DFT results

cubic PbHfO3 [No. 221] was studied in r2SCAN+rVV10, where its median energy of the optical transitions equals 6.520 eV.